First-principles data

According to DFT (PBEsol), a (100)-oriented CoAsP surface in P2$_{1}$, monoclinic (film 10.4 angstroms in thickness) (remark: doubtful: it includes the strain energy of another functional's geometry) has an E$_{surf}$ of 1.22 J m-2. At the DFT (PBEsol) level, a (100)-oriented NiPdSi$_{2}$ surface in Pmn2$_{1}$, orthorhombic (film 5.1 angstroms in thickness) shows an E$_{surf}$ of 1.72 J m-2. According to DFT (PBE), a (010)-oriented Zn$_{2}$Na$_{2}$S$_{3}$ surface in P2$_{1}$/c, monoclinic (film 3.5 angstroms in thickness) (remark: doubtful: it includes the strain energy of another functional's geometry) has an E$_{surf}$ of 0.32 J m-2. According to WC, the (110) surface of Cu2InAl3 in Fmm2 (8.6 Å film) (remark: doubtful: it includes the strain energy of another functional's geometry) has an E$_{surf}$ of 1.16 J m-2.